Calculated properties

When trigonal Pb3TaHf2O9 [P-3m1, no. 164] is calculated with MACE-MPA-0 (machine-learned potential), the stiffness matrix element C44 is 83.08 GPa, the Poisson's ratio (Hill) is 0.334, the v_L (polycrystal) is 4.909 km/s, the polycrystalline transverse sound velocity is 2.453 km/s and the Debye temperature Θ_D from the average sound velocity is 338.6 K.
When tetragonal Ba4CuO5 [I4/m, no. 87] (in the unit cell of Ca4CuO5) is calculated with DFT-PBEsol, the max. atomic spin moment m_s is 0.580 μB.
We ran DFT-r2SCAN on LaMn2Si2C [P4/mmm] (spins alternating (100) planes) (remark: doubtful: it includes the strain energy of another functional's geometry) and found that its total energy relative to the ferromagnetically initialized calculation is 81.12 meV per Mn atom.
When Nb6AlSnC2 [Fm-3m] is calculated with DFT-HSE06, the calculated E_g is 0.00 eV.
When CaAg2Ga3 [P6/mmm] (on the lattice of SrAg2Ga3) is calculated with AM05, the near-Fermi-level density of states (DOS, window half-width ≈ 0.2 eV) is 0.304 states/eV per atom.
We ran MS0 on orthorhombic Au6PbBi [Pmm2, no. 25] and found that its calculated E_g is 0.00 eV.
When LiFeBr2I2 [C2] is calculated with HISS, the calculated E_g is 2.94 eV.
We ran DFT-HSE06 on rhombohedral ordered Na0.5Li0.5TaO3 [R3, no. 146] (R3 configuration, 50% heteroatomic pairs) and found that its mean atomic volume is 12.4 Å3/atom.
We ran SevenNet-l3i5 (machine-learned potential) on rhombohedral Zr2GaB [R-3m, no. 166] and found that its wavenumber of the lowest-lying optical phonon at the Brillouin zone centre (negative if imaginary) is 125.8 1/cm.
We ran DFT-r2SCAN on triclinic ordered Sr5N2Se0.5S1.5 [P1, no. 1] and found that its polycrystalline transverse sound velocity is 2.515 km/s and its Debye temperature Θ_D from the average sound velocity is 283.6 K.
When Hf2Ir2Co2InPb [P-4m2] is calculated with DFT-r2SCAN, the net magnetization is 0.38 μB/atom.
When cubic Sr3SnS [Pm-3m, no. 221] is calculated with GAM, the G_Hill is 19.23 GPa, the Young's modulus E in the Hill approximation is 46.83 GPa, the stiffness matrix element C11 is 58.66 GPa, the stiffness matrix element C12 is 12.17 GPa, the stiffness matrix element C44 is 16.93 GPa and the Poisson's ratio (Hill) is 0.218.
We ran DFT-r2SCAN on hexagonal Li2PbSnO4 [P-6m2, no. 187] and found that its density ρ is 5.819 g/cm^3, its mean nearest-neighbour distance is 2.114 Å, its cell length a is 3.877 Å, its c-axis lattice parameter is 8.853 Å and its avg. NN distance at the Li site (5 neighbors) is 2.235 Å.
We ran TM on cubic MoCo4Pt [F-43m, no. 216] (remark: doubtful) and found that its near-Fermi-level density of states (DOS, window half-width ≈ 0.2 eV) is 1.456 states/eV per atom, its spin polarization around the Fermi energy is -57.20 % and its max. atomic spin moment m_s is 1.500 μB.
When monoclinic Fe2Ir3 [C2/m, no. 12] (↑↑↓ spin order) is calculated with DFT (LDA), the near-Fermi-level density of states (DOS, window half-width ≈ 0.4 eV) is 1.215 states/eV per atom, the spin polarization around the Fermi energy is -3.66 % and the max. atomic spin moment m_s is 2.012 μB.
When cubic YbPt [Pm-3m, no. 221] (under biaxial strain of -1.2% in the (111) plane) is calculated with AM05, the calculated E_g is 0.00 eV.
When monoclinic Zn3Sb2 [C2/m, no. 12] (under biaxial strain of +1.2% in the (010) plane) is calculated with r2SCAN-L (remark: doubtful: the average over energy may be far from the value at the Fermi level itself, and can even change the other way), the near-Fermi-level density of states (DOS, window half-width ≈ 0.2 eV) is 0.028 states/eV per atom.
When TaCrIr6 [P4/mmm] is calculated with r2SCAN+SOC, the near-Fermi-level density of states (DOS, window half-width ≈ 0.2 eV) is 0.651 states/eV per atom, the max. atomic spin moment m_s is 2.567 μB and the maximum absolute site-resolved orbital moment m_orb is 0.050 μB.
We ran DFT-PBEsol on monoclinic Co2Pt2Ni3 [C2/m, no. 12] (+2.4% axial strain along [010] at fixed cross-section) and found that its near-Fermi-level density of states (DOS, window half-width ≈ 0.2 eV) is 1.095 states/eV per atom, its spin polarization around the Fermi energy is -69.65 %, its max. atomic spin moment m_s is 1.842 μB, its strain energy is 6.720 meV/atom and its uniaxial stress (tension positive) is 7.311 GPa.
We ran DFT-HSE06 on monoclinic Ba2SiO4 [P21/m, no. 11] (under biaxial strain of -1.2% in the (100) plane) (remark: doubtful: two programs disagree under PBEsol) and found that its hole eff. mass (directional harmonic avg.) is 4.586 m₀.
When orthorhombic TaNb2W5 [Cmmm, no. 65] is calculated with PET-MAD-S 1.6 (machine-learned potential), the enthalpy of formation is -0.05 eV/atom.
When tetragonal MnPd2Pt9 [P4/mmm, no. 123] (in the unit cell of MnCo2Pt9) is calculated with HSE03, the near-Fermi-level density of states (DOS, window half-width ≈ 0.4 eV) is 0.718 states/eV per atom, the spin polarization around the Fermi energy is -21.92 % and the max. atomic spin moment m_s is 4.323 μB.
When monoclinic ordered AgInS0.5Te1.5 [C2, no. 5] is calculated with DFT-PBEsol, the wavenumber of the lowest-lying optical phonon at the Brillouin zone centre (negative if imaginary) is 29.47 1/cm.
We ran SCAN on rhombohedral KAl2TaO6 [R-3, no. 148] (remark: doubtful) and found that its hole eff. mass (directional harmonic avg.) is 1.983 m₀.